Relaxed structures from a DFT study of these cases:
- an N vacancy with added H near the interface of Si3N4 on the polar faces of GaN
- an N vacancy near the interface of Si3N4 on the polar faces of GaN

They can include metastable forms and reference structures, such as a clean host or a free molecule. Learned potentials proposed many of the starting structures, and made any amorphous part.

A periodic cell (Ga75H22N145Si50, charge +4), relaxed in r2SCAN:
292
Lattice="11.4786 0 0 -0.4415 11.4701 0 -0.2932 -0.2245 23.9293" pbc="T T T"
H 7.25 10.267 0.033
N 10.192 1.212 0.461
N 0.06 6.595 0.543
N 9.21 4.389 0.699
N 1.716 0.415 0.82
N 7.018 1.947 0.778
N 3.874 2.696 0.847
N 0.793 3.547 0.841
N 6.149 4.962 0.782
N 3.077 5.76 0.828
N 2.189 8.84 0.842
N 10.566 9.617 0.787
N 4.334 11.064 0.801
N 8.326 7.338 0.926
N 5.286 8.061 0.904
N 7.444 10.383 1.015
Ga 8.753 2.479 1.284
Ga 9.26 10.949 1.341
Ga 0.439 1.653 1.387
Ga 5.723 3.146 1.439
Ga 10.977 4.844 1.448
Ga 4.758 6.25 1.437
Ga 1.815 7.012 1.384
Ga 10.154 7.828 1.365
Ga 0.867 10.173 1.404
Ga 6.567 0.263 1.477
Ga 3.389 0.884 1.479
Ga 2.617 4.078 1.48
Ga 7.867 5.549 1.483
Ga 3.937 9.312 1.52
Ga 7.018 8.595 1.58
N 0.376 1.735 3.344
N 8.81 2.5 3.278
N 10.122 7.839 3.313
N 9.236 10.932 3.305
N 6.55 0.194 3.413
N 3.488 0.944 3.413
N 5.672 3.254 3.38
N 2.587 4 3.411
N 10.984 4.824 3.352
N 7.889 5.544 3.39
N 4.822 6.311 3.392
N 1.708 7.081 3.353
N 3.923 9.359 3.427
N 0.832 10.121 3.367
N 7.017 8.606 3.475
Ga 1.697 0.445 4.006
Ga 10.109 1.234 3.998
Ga 7.028 1.994 3.98
Ga 3.914 2.732 4.037
Ga 0.821 3.504 4.011
Ga 9.225 4.264 3.996
Ga 6.113 5.028 4.03
Ga 3.035 5.802 4.003
Ga -0.037 6.596 4.026
Ga 8.368 7.33 4.028
Ga 2.133 8.857 4.03
Ga 10.549 9.642 3.982
Ga 7.472 10.421 4.017
Ga 5.242 8.078 4.068
Ga 4.356 11.154 4.065
N 7.013 1.999 5.941
N 9.222 4.283 5.942
N 10.54 9.652 5.939
N 1.695 0.466 5.971
N 10.104 1.235 5.957
N 3.905 2.753 5.984
N 0.815 3.518 5.963
N 6.119 5.044 5.97
N 3.025 5.813 5.96
N -0.06 6.587 5.971
N 8.351 7.35 5.965
N 5.231 8.103 6
N 2.133 8.879 5.976
N 7.463 10.421 5.965
N 4.345 11.169 6.007
Ga 6.564 0.219 6.585
Ga 3.449 0.979 6.622
Ga 0.388 1.741 6.627
Ga 8.773 2.501 6.582
Ga 5.673 3.256 6.589
Ga 2.58 4.032 6.603
Ga 10.985 4.795 6.597
Ga 7.89 5.56 6.563
Ga 4.785 6.309 6.6
Ga 1.714 7.092 6.598
Ga 10.111 7.885 6.597
Ga 7.009 8.63 6.567
Ga 3.896 9.379 6.604
Ga 0.817 10.161 6.618
Ga 9.23 10.923 6.596
N 8.76 2.515 8.537
N 5.655 3.265 8.545
N 7.877 5.585 8.508
N 1.709 7.104 8.547
N 6.993 8.643 8.522
N 6.544 0.217 8.551
N 3.442 0.996 8.59
N 0.395 1.749 8.609
N 2.571 4.041 8.567
N 10.986 4.804 8.559
N 4.777 6.314 8.555
N 10.106 7.921 8.556
N 3.883 9.376 8.553
N 0.822 10.173 8.598
N 9.229 10.936 8.559
Ga 9.195 4.314 9.121
Ga 6.119 5.045 9.136
Ga -0.062 6.615 9.132
Ga 8.334 7.372 9.096
Ga 5.223 8.108 9.112
Ga 7.456 10.427 9.122
Ga 4.314 11.163 9.136
Ga 10.092 1.255 9.183
Ga 6.988 2.01 9.151
Ga 3.888 2.784 9.211
Ga 0.833 3.534 9.243
Ga 3.004 5.817 9.194
Ga 2.125 8.875 9.208
Ga 1.705 0.466 9.281
Ga 10.551 9.698 9.254
N 8.327 7.412 11.044
N 10.072 1.284 11.134
N 6.97 2.003 11.12
N 9.163 4.359 11.064
N 6.119 5.038 11.097
N -0.087 6.654 11.067
N 5.231 8.097 11.084
N 7.452 10.433 11.097
N 4.273 11.124 11.092
N 3.875 2.809 11.199
N 2.993 5.827 11.157
N 2.13 8.849 11.185
N 1.727 0.458 11.313
N 0.819 3.561 11.258
N 10.563 9.765 11.303
Ga 6.491 0.197 11.602
Ga 10.929 4.878 11.626
Ga 6.989 8.647 11.566
Ga 8.746 2.572 11.683
Ga 5.665 3.275 11.745
Ga 7.846 5.654 11.674
Ga 4.779 6.299 11.669
Ga 10.081 7.936 11.7
Ga 3.902 9.329 11.714
Ga 3.515 1.006 11.785
Ga 1.653 7.064 11.79
Ga 9.158 11.031 11.803
Ga 0.348 1.752 11.869
Ga 2.574 4.098 11.958
Ga 0.92 10.122 11.995
H 4.098 1.194 13.436
H 0.206 1.593 13.419
N 6.249 -0.047 13.458
N 8.782 2.909 13.563
N 10.684 5.184 13.569
N 7.997 5.866 13.628
N 5.011 6.216 13.591
N 9.965 7.867 13.624
N 6.971 8.614 13.642
N 1.355 7.067 13.739
N 5.584 3.221 13.817
N 3.998 8.734 13.765
N 8.984 -0.12 13.857
N 2.91 4.378 13.878
H -0.115 4.532 13.976
Si 9.012 4.565 14.049
N 1.559 9.747 13.991
H 6.551 3.46 14.062
Si 8.389 7.476 14.145
Si -0.283 6.816 14.197
Si 5.417 7.734 14.184
H 4.107 9.673 14.175
Si 7.005 10.458 14.164
Si 4.553 4.714 14.317
Si 5.582 1.303 14.382
H 0.477 2.759 14.421
H 9.328 10.938 14.41
Si 2.34 8.266 14.477
Si 8.715 1.587 14.681
N 0.542 3.414 15.214
Si 0.917 10.509 15.298
N 7.144 1.479 15.403
Si 2.169 3.97 15.379
N 1.65 0.707 15.561
N 10.68 10.684 15.634
N 9.095 4.308 15.714
N 4.796 0.555 15.821
N 10.068 1.772 15.813
N 3.368 2.837 15.919
N 5.575 7.715 15.928
N 8.358 7.885 15.859
N 6.73 10.27 15.861
N 10.996 6.767 15.954
Si 10.496 3.401 16.096
N 4.673 5.072 16.051
Si -0.04 0.835 16.212
Si 3.18 1.198 16.248
N 2.82 7.793 16.217
H 8.98 5.101 16.326
Si 6.907 8.665 16.411
Si 6.477 0.301 16.483
Si 4.288 6.755 16.551
N 1.853 5.167 16.72
Si 9.737 7.594 16.826
N 1.131 9.702 16.906
Si 4.471 3.581 17.005
Si 0.287 5.667 17.072
H 6.56 2.592 17.238
Si -0.479 10.216 17.257
N 10.906 4.171 17.553
Si 1.835 8.361 17.602
N 5.665 2.57 17.724
N 2.779 1.152 17.914
H 6.788 6.099 17.858
N 10.127 8.951 17.911
N -0.117 0.344 17.968
N 9.365 6.463 18.057
H 2.291 0.322 18.211
N 6.987 0.357 18.167
Si 2.712 5.282 18.235
N 3.972 6.472 18.221
H 8.217 8.629 18.174
N 7.214 8.886 18.156
N 3.429 3.82 18.337
N 0.613 6.931 18.389
Si 7.922 5.97 18.797
Si 7.427 10.59 18.93
Si 2.694 2.458 18.985
Si 9.986 3.872 18.994
Si 5.81 1.393 19.133
N 9.655 2.205 19.177
N 8.328 4.42 19.335
Si 10.564 6.573 19.3
Si 10.456 0.718 19.431
H 8.665 2.113 19.383
N 2.135 8.667 19.364
N 9.042 10.725 19.523
Si 10.141 9.324 19.665
Si 4.692 6.341 19.765
Si 6.642 8.229 19.818
N 5.027 -0.119 19.881
N 10.936 5.017 19.922
N 1.292 2.863 19.957
N 2.266 5.6 19.954
N 3.974 2.159 20.079
Si 1.561 7.185 20.067
N 5.512 4.887 20.173
N 7.563 6.894 20.225
N 5.019 7.98 20.206
N 9.954 7.78 20.314
N 6.717 9.867 20.311
N 6.449 2.47 20.389
N 2.2 0.272 20.496
Si 7.168 4.005 20.505
Si 1.782 10.014 20.53
Si 0.977 4.475 20.572
N 0.041 9.857 20.563
Si 3.842 0.619 20.835
Si 4.925 3.339 20.769
Si 4.848 9.817 20.799
Si 1.161 1.497 21.116
H -0.305 10.687 21.083
N 11.034 0.853 21.188
Si 8.771 7.357 21.501
N 0.768 7.301 21.622
H 0.319 8.222 21.623
N 3.21 9.876 21.615
Si 7.312 10.137 21.961
N 8.386 0.306 22.172
N 7.39 4.301 22.203
N 0.749 4.756 22.262
N 9.585 5.992 22.338
N 8.229 8.748 22.263
N 4.52 3.629 22.395
N 5.574 10.139 22.397
N 4.132 0.905 22.486
N 1.724 2.262 22.547
N 10.146 3 22.512
H 7.605 0.828 22.597
Si 9.841 1.227 22.563
H 5.506 6.089 22.561
Si -0.144 6.169 22.7
Si 8.998 4.359 22.876
Si 5.798 4.701 22.988
Si 4.105 10.807 23.01
Si 3.463 2.371 23.072
Si 0.41 3.298 23.066
H 10.22 9.395 23.696
H 7.959 7.247 23.847
H 5.026 7.885 23.815
H 1.959 8.617 23.752

A periodic cell (Ga75H22N145Si50, charge +4), relaxed in r2SCAN:
292
Lattice="11.4786 0 0 -0.4415 11.4701 0 -0.2932 -0.2245 23.9293" pbc="T T T"
H 7.261 10.272 0.034
N 10.192 1.217 0.471
N 0.051 6.597 0.554
N 9.207 4.389 0.699
N 1.714 0.419 0.824
N 7.017 1.95 0.784
N 3.872 2.701 0.845
N 6.156 4.968 0.784
N 3.075 5.763 0.832
N 2.187 8.842 0.844
N 10.564 9.62 0.791
N 4.333 11.066 0.796
N 0.79 3.549 0.851
N 8.326 7.342 0.932
N 5.286 8.064 0.903
N 7.443 10.386 1.018
Ga 8.754 2.48 1.286
Ga 9.258 10.953 1.344
Ga 0.437 1.655 1.392
Ga 5.722 3.15 1.436
Ga 4.76 6.253 1.432
Ga 1.812 7.014 1.385
Ga 10.151 7.834 1.372
Ga 0.866 10.176 1.403
Ga 6.565 0.263 1.474
Ga 3.392 0.887 1.472
Ga 2.616 4.08 1.481
Ga 10.972 4.845 1.453
Ga 7.87 5.553 1.487
Ga 3.937 9.317 1.516
Ga 7.017 8.599 1.58
N 8.811 2.503 3.282
N 10.123 7.842 3.321
N 9.237 10.935 3.309
N 6.551 0.196 3.414
N 3.489 0.947 3.411
N 0.377 1.737 3.35
N 5.673 3.257 3.38
N 2.588 4.003 3.414
N 10.983 4.826 3.357
N 7.891 5.547 3.395
N 4.824 6.313 3.391
N 1.708 7.083 3.356
N 3.924 9.361 3.425
N 0.832 10.124 3.368
N 7.018 8.608 3.476
Ga 1.7 0.447 4.004
Ga 10.11 1.236 4
Ga 7.028 1.996 3.978
Ga 3.916 2.734 4.035
Ga 0.822 3.506 4.012
Ga 9.225 4.266 3.999
Ga 6.115 5.031 4.029
Ga 3.037 5.805 4.001
Ga -0.036 6.599 4.028
Ga 8.368 7.333 4.03
Ga 2.134 8.859 4.028
Ga 10.55 9.645 3.984
Ga 7.473 10.424 4.016
Ga 5.242 8.08 4.066
Ga 4.357 11.156 4.062
N 7.016 2.001 5.942
N 9.224 4.285 5.947
N 10.542 9.654 5.943
N 1.698 0.467 5.972
N 10.106 1.237 5.96
N 3.908 2.755 5.985
N 0.818 3.521 5.967
N 6.122 5.046 5.971
N 3.028 5.815 5.961
N -0.058 6.589 5.974
N 8.353 7.352 5.969
N 5.234 8.105 6
N 2.136 8.881 5.977
N 7.465 10.423 5.968
N 4.348 11.17 6.007
Ga 6.567 0.221 6.584
Ga 3.453 0.981 6.619
Ga 0.391 1.743 6.625
Ga 8.775 2.503 6.584
Ga 5.677 3.259 6.588
Ga 2.583 4.035 6.601
Ga 10.986 4.797 6.598
Ga 7.892 5.562 6.564
Ga 4.789 6.311 6.598
Ga 1.717 7.095 6.597
Ga 10.113 7.887 6.598
Ga 7.012 8.632 6.567
Ga 3.899 9.38 6.603
Ga 0.821 10.162 6.617
Ga 9.232 10.925 6.596
N 8.764 2.517 8.541
N 5.661 3.268 8.547
N 7.881 5.586 8.511
N 1.712 7.106 8.549
N 6.997 8.645 8.523
N 6.549 0.22 8.552
N 3.447 0.997 8.589
N 0.399 1.75 8.61
N 2.575 4.043 8.569
N 10.988 4.807 8.563
N 4.783 6.316 8.556
N 10.11 7.922 8.559
N 3.887 9.378 8.555
N 0.827 10.174 8.601
N 9.233 10.938 8.561
Ga 9.198 4.316 9.125
Ga 6.125 5.048 9.138
Ga -0.058 6.617 9.134
Ga 8.337 7.373 9.098
Ga 5.228 8.109 9.112
Ga 7.46 10.428 9.123
Ga 4.32 11.165 9.134
Ga 10.095 1.257 9.183
Ga 6.993 2.011 9.153
Ga 3.895 2.784 9.204
Ga 0.834 3.536 9.238
Ga 3.01 5.821 9.189
Ga 2.13 8.876 9.208
Ga 1.71 0.468 9.276
Ga 10.554 9.7 9.252
N 8.332 7.411 11.045
N 10.077 1.286 11.136
N 6.977 2.005 11.125
N 9.168 4.361 11.071
N 6.125 5.041 11.103
N -0.081 6.657 11.073
N 5.237 8.098 11.086
N 7.458 10.433 11.098
N 4.281 11.125 11.092
N 3.885 2.807 11.193
N 3 5.832 11.155
N 2.136 8.848 11.191
N 1.734 0.46 11.311
N 0.821 3.562 11.257
N 10.568 9.767 11.302
Ga 6.499 0.197 11.606
Ga 10.933 4.882 11.63
Ga 6.996 8.646 11.571
Ga 8.753 2.574 11.69
Ga 5.673 3.276 11.745
Ga 7.852 5.657 11.686
Ga 4.786 6.303 11.672
Ga 10.083 7.939 11.701
Ga 3.91 9.331 11.712
Ga 3.522 1.005 11.781
Ga 1.658 7.063 11.793
Ga 9.162 11.032 11.804
Ga 0.353 1.751 11.863
Ga 2.583 4.095 11.923
Ga 0.922 10.126 11.986
H 4.11 1.194 13.436
H 0.214 1.581 13.415
N 6.258 -0.052 13.46
N 8.798 2.91 13.574
N 10.69 5.194 13.578
N 8.005 5.867 13.644
N 5.012 6.219 13.6
N 9.966 7.876 13.622
N 6.978 8.611 13.636
N 5.589 3.227 13.822
N 2.925 4.367 13.848
N 1.363 7.063 13.759
N 4.011 8.734 13.777
N 8.993 -0.122 13.857
H -0.106 4.54 13.978
N 1.571 9.751 13.991
H 6.558 3.461 14.067
Si 9.023 4.568 14.061
Si -0.29 6.83 14.207
Si 8.393 7.484 14.162
Si 5.436 7.736 14.198
H 4.122 9.678 14.176
Si 7.014 10.446 14.167
Si 4.566 4.715 14.315
Si 5.588 1.294 14.387
H 0.452 2.71 14.409
H 9.333 10.932 14.41
Si 2.353 8.276 14.464
Si 8.721 1.581 14.685
N 0.542 3.387 15.186
Si 2.173 3.89 15.293
Si 0.93 10.505 15.304
N 7.147 1.484 15.404
N 1.654 0.701 15.571
N 9.123 4.306 15.728
N 10.699 10.658 15.656
N 4.805 0.549 15.829
N 10.074 1.757 15.827
N 3.36 2.814 15.9
N 5.606 7.713 15.933
N 8.359 7.899 15.865
N 6.743 10.266 15.853
N 10.978 6.797 15.964
Si 10.512 3.383 16.099
N 4.643 5.065 16.061
Si -0.041 0.809 16.239
H 2.109 6.151 16.174
N 2.821 7.736 16.23
Si 3.187 1.174 16.264
H 9.002 5.099 16.341
Si 6.5 0.285 16.479
Si 6.931 8.68 16.488
N 1.828 5.25 16.631
Si 4.358 6.756 16.58
Si 9.706 7.644 16.865
N 1.187 9.709 16.913
Si 4.428 3.571 17.013
Si 0.181 5.681 17.099
H 6.502 2.607 17.216
Si -0.433 10.204 17.283
N 10.953 4.141 17.562
Si 1.834 8.357 17.638
N 5.625 2.57 17.738
H 6.813 6.095 17.826
N 2.785 1.149 17.932
N 10.195 8.941 17.934
N -0.101 0.332 17.985
N 9.401 6.44 18.05
H 2.339 0.298 18.233
N 7.049 0.374 18.151
N 3.989 6.456 18.247
N 7.088 8.92 18.155
N 3.307 3.801 18.282
Si 2.713 5.306 18.321
N 0.628 6.91 18.389
Si 7.934 5.985 18.785
H 8.671 2.052 18.943
Si 7.439 10.507 18.872
Si 2.625 2.449 19.008
Si 9.978 3.858 19.009
Si 5.893 1.357 19.111
N 9.652 2.191 19.172
N 8.312 4.409 19.301
Si 10.557 6.581 19.324
Si 10.445 0.701 19.45
N 2.128 8.649 19.385
N 9.042 10.713 19.518
Si 6.663 8.275 19.714
Si 10.121 9.319 19.659
Si 4.811 6.383 19.769
N 5.03 -0.06 19.869
N 1.194 2.847 19.946
N 10.902 5.015 19.931
N 2.212 5.571 19.986
Si 1.56 7.175 20.112
N 3.827 2.243 20.178
N 5.513 4.875 20.156
N 7.538 6.904 20.2
N 5.041 8.007 20.207
N 9.939 7.778 20.326
N 6.722 9.893 20.313
N 6.407 2.462 20.376
N 2.192 0.272 20.502
Si 7.168 3.979 20.487
Si 1.782 10.017 20.545
Si 0.929 4.457 20.588
N 0.04 9.843 20.565
Si 3.833 0.663 20.831
Si 4.9 3.345 20.774
Si 4.881 9.844 20.787
Si 1.144 1.492 21.127
H -0.311 10.659 21.099
N 11.022 0.845 21.199
Si 8.739 7.359 21.499
N 0.75 7.304 21.644
H 0.302 8.226 21.631
N 3.228 9.889 21.599
Si 7.319 10.14 21.949
N 8.387 0.306 22.189
N 7.395 4.278 22.186
N 0.722 4.758 22.274
N 9.565 5.993 22.344
N 8.23 8.751 22.278
N 4.539 3.641 22.41
N 5.582 10.159 22.396
N 4.133 0.912 22.489
N 1.717 2.272 22.546
N 10.145 2.997 22.518
H 7.604 0.82 22.619
Si 9.834 1.224 22.567
H 5.543 6.09 22.555
Si -0.169 6.171 22.714
Si 8.995 4.353 22.873
Si 5.815 4.699 22.989
Si 4.111 10.815 23
Si 3.466 2.382 23.066
Si 0.401 3.296 23.077
H 10.208 9.393 23.7
H 5.03 7.891 23.813
H 1.956 8.618 23.753
H 7.965 7.255 23.853

A periodic cell (Ga75H22N145Si50, charge +2), relaxed in r2SCAN:
292
Lattice="11.4786 0 0 -0.4415 11.4701 0 -0.2932 -0.2245 23.9293" pbc="T T T"
H 7.224 10.312 0.039
N 10.189 1.203 0.474
N -0.001 6.575 0.581
N 9.16 4.378 0.676
N 1.708 0.406 0.838
N 7.001 1.952 0.792
N 6.134 4.989 0.771
N 3.05 5.756 0.846
N 2.171 8.831 0.837
N 10.553 9.609 0.791
N 4.341 11.081 0.83
N 3.836 2.696 0.88
N 0.751 3.525 0.876
N 8.306 7.345 0.934
N 5.267 8.069 0.898
N 7.433 10.393 1.022
Ga 8.746 2.477 1.265
Ga 9.252 10.949 1.335
Ga 0.421 1.637 1.4
Ga 5.702 3.164 1.415
Ga 10.928 4.833 1.443
Ga 4.738 6.252 1.426
Ga 1.775 7.002 1.369
Ga 10.131 7.824 1.373
Ga 0.851 10.163 1.398
Ga 6.566 0.273 1.496
Ga 3.379 0.885 1.49
Ga 2.577 4.075 1.485
Ga 7.848 5.553 1.471
Ga 3.918 9.32 1.507
Ga 7.004 8.605 1.566
N 8.804 2.499 3.273
N 1.693 7.08 3.348
N 10.11 7.841 3.321
N 9.232 10.931 3.304
N 6.548 0.198 3.427
N 3.482 0.943 3.423
N 0.369 1.727 3.357
N 5.664 3.259 3.368
N 2.572 4 3.418
N 10.965 4.819 3.352
N 7.88 5.545 3.383
N 4.814 6.314 3.384
N 3.914 9.36 3.417
N 0.825 10.117 3.365
N 7.008 8.609 3.465
Ga 1.692 0.441 4.005
Ga 10.099 1.233 3.997
Ga 7.023 2.003 3.972
Ga 3.91 2.736 4.03
Ga 0.807 3.502 4.007
Ga 9.211 4.262 3.992
Ga 6.107 5.03 4.019
Ga 3.025 5.804 3.989
Ga -0.05 6.592 4.017
Ga 8.356 7.33 4.018
Ga 2.126 8.853 4.021
Ga 10.541 9.641 3.978
Ga 7.471 10.421 4.012
Ga 5.236 8.08 4.055
Ga 4.353 11.153 4.061
N 7.017 2.003 5.934
N 9.219 4.283 5.936
N 3.029 5.812 5.946
N 10.541 9.654 5.932
N 1.698 0.466 5.967
N 10.104 1.237 5.955
N 3.912 2.755 5.976
N 0.816 3.518 5.957
N 6.125 5.044 5.957
N -0.061 6.585 5.961
N 8.351 7.349 5.953
N 5.238 8.103 5.985
N 2.137 8.879 5.966
N 7.469 10.423 5.958
N 4.352 11.169 5.999
Ga 6.572 0.222 6.579
Ga 3.457 0.979 6.611
Ga 0.39 1.742 6.622
Ga 8.774 2.504 6.583
Ga 5.681 3.26 6.586
Ga 2.583 4.032 6.593
Ga 10.983 4.791 6.588
Ga 7.892 5.562 6.562
Ga 4.793 6.308 6.584
Ga 1.716 7.089 6.582
Ga 10.109 7.886 6.585
Ga 7.017 8.632 6.559
Ga 3.904 9.378 6.592
Ga 0.819 10.16 6.609
Ga 9.234 10.925 6.594
N 6.563 0.223 8.539
N 8.772 2.521 8.533
N 5.675 3.269 8.538
N 10.992 4.798 8.541
N 7.892 5.587 8.503
N 4.8 6.311 8.529
N 1.719 7.098 8.524
N 10.114 7.925 8.534
N 7.017 8.647 8.503
N 3.907 9.377 8.532
N 3.46 0.995 8.568
N 0.406 1.753 8.597
N 2.585 4.038 8.551
N 0.832 10.175 8.58
N 9.242 10.94 8.551
Ga 9.207 4.318 9.134
Ga 6.138 5.049 9.145
Ga -0.062 6.611 9.104
Ga 8.348 7.374 9.106
Ga 5.253 8.102 9.096
Ga 7.471 10.427 9.125
Ga 4.336 11.166 9.126
Ga 10.103 1.26 9.181
Ga 7.005 2.012 9.158
Ga 3.909 2.78 9.198
Ga 0.844 3.539 9.237
Ga 3.03 5.817 9.169
Ga 2.143 8.875 9.171
Ga 10.56 9.696 9.247
Ga 1.723 0.471 9.261
N -0.094 6.645 11.02
N 8.355 7.413 11.04
N 5.282 8.088 11.037
N 10.091 1.295 11.125
N 6.999 2.007 11.122
N 9.184 4.364 11.07
N 6.147 5.041 11.1
N 3.03 5.83 11.117
N 2.158 8.848 11.124
N 7.478 10.441 11.086
N 4.308 11.129 11.072
N 3.911 2.8 11.167
N 0.841 3.567 11.245
N 1.756 0.47 11.27
N 10.579 9.764 11.28
Ga 6.52 0.199 11.615
Ga 10.949 4.885 11.649
Ga 7.023 8.649 11.602
Ga 8.772 2.584 11.708
Ga 5.69 3.277 11.747
Ga 7.871 5.667 11.714
Ga 4.811 6.316 11.688
Ga 1.652 7.05 11.691
Ga 10.105 7.93 11.722
Ga 3.95 9.317 11.653
Ga 3.545 1.004 11.787
Ga 9.18 11.041 11.807
Ga 0.375 1.753 11.851
Ga 2.617 4.097 11.919
Ga 0.944 10.131 11.927
H 4.104 1.176 13.416
H 0.225 1.539 13.389
N 6.305 -0.025 13.473
N 8.826 2.932 13.587
N 10.72 5.197 13.583
N 5.042 6.229 13.59
N 1.343 7.084 13.604
N 10.01 7.869 13.633
N 7.045 8.652 13.611
N 4.044 8.752 13.612
N 8.041 5.886 13.658
N 5.631 3.213 13.817
N 2.992 4.329 13.795
N 9.041 -0.091 13.85
N 1.589 9.809 13.861
H -0.088 4.53 13.999
H 4.135 9.686 14.036
H 6.604 3.441 14.052
Si 9.06 4.592 14.094
Si -0.245 6.824 14.247
Si 8.429 7.517 14.196
Si 2.364 8.283 14.209
Si 7.067 10.451 14.17
Si 4.606 4.724 14.309
Si 5.433 7.738 14.29
Si 5.639 1.313 14.408
H 0.51 2.686 14.432
H 9.372 10.949 14.4
Si 8.771 1.614 14.711
N 0.576 3.419 15.146
Si 0.981 10.616 15.167
Si 2.191 3.989 15.276
N 7.183 1.519 15.426
N 1.665 0.799 15.499
N 10.793 10.639 15.665
N 4.822 0.556 15.844
N 9.181 4.323 15.755
N 2.883 7.798 15.829
N 10.128 1.785 15.85
N 3.349 2.857 15.928
N 5.619 7.832 15.925
N 8.451 7.938 15.887
N 6.868 10.322 15.867
N -0.389 6.794 16.015
Si 10.604 3.437 16.124
N 4.651 5.048 16.053
Si -0.011 0.807 16.255
Si 3.179 1.234 16.267
H 9.087 5.122 16.37
N 1.983 5.356 16.365
Si 6.947 8.67 16.45
Si 6.569 0.289 16.482
Si 3.476 6.258 16.565
N 1.467 9.93 16.778
Si 9.805 7.61 16.889
Si 4.398 3.603 17.041
Si 2.808 9.012 16.957
H 6.472 2.605 17.176
Si 0.51 5.744 17.165
Si -0.208 10.175 17.272
N 11.06 4.192 17.577
N 5.624 2.582 17.747
H 6.722 6.143 17.811
N 2.775 1.254 17.939
N 10.433 8.907 17.932
N 0.009 0.302 17.984
N 9.335 6.452 18.072
N 7.112 8.966 18.137
N 7.096 0.391 18.165
H 2.321 0.432 18.308
N 3.334 3.972 18.332
N 3.811 6.608 18.273
H 8.735 1.987 18.718
N 0.572 6.699 18.652
Si 7.846 6.003 18.755
Si 3.617 8.177 18.879
Si 7.518 10.521 18.864
Si 2.626 2.587 18.994
Si 9.984 3.846 18.974
Si 5.947 1.39 19.087
N 9.668 2.158 19.084
N 8.247 4.408 19.258
Si 10.493 0.689 19.413
Si 3.789 5.225 19.374
Si 10.505 6.449 19.356
N 9.127 10.679 19.473
Si 6.664 8.313 19.645
Si 10.206 9.255 19.639
N 2.248 8.505 19.837
N 5.022 0.016 19.856
N 1.179 2.827 19.952
N 4.921 8.389 20.039
N 5.31 4.722 20.124
N 10.8 4.889 20.061
N 7.413 6.924 20.226
Si 1.49 6.99 20.158
N 3.727 2.261 20.25
N 2.342 5.496 20.338
N 9.88 7.734 20.302
N 6.789 9.934 20.325
N 6.419 2.395 20.423
Si 7.045 4.007 20.399
N 2.177 0.2 20.562
Si 0.928 4.426 20.637
N 0.048 9.778 20.668
H 4.682 7.726 20.787
Si 1.791 9.948 20.769
Si 4.997 10.093 20.83
Si 3.787 0.675 20.852
Si 4.907 3.209 20.887
Si 1.151 1.482 21.117
H -0.325 10.627 21.125
N 11.026 0.846 21.183
Si 8.688 7.358 21.476
H 0.166 8.136 21.618
N 0.628 7.228 21.689
N 3.317 9.977 21.724
Si 7.396 10.153 21.957
N 7.311 4.306 22.131
N 8.427 0.313 22.172
N 0.641 4.722 22.338
N 8.237 8.744 22.316
N 9.476 5.988 22.371
N 5.667 10.28 22.432
N 4.138 0.956 22.51
Si 9.848 1.227 22.543
N 10.085 2.973 22.536
N 4.528 3.607 22.493
H 5.446 6.11 22.534
H 7.625 0.83 22.552
N 1.678 2.253 22.571
Si -0.252 6.135 22.726
Si 8.92 4.345 22.831
Si 5.768 4.725 22.966
Si 4.15 10.879 23.043
Si 3.418 2.389 23.099
Si 0.344 3.267 23.099
H 1.933 8.598 23.747
H 10.195 9.372 23.7
H 5.009 7.883 23.809
H 7.968 7.255 23.853
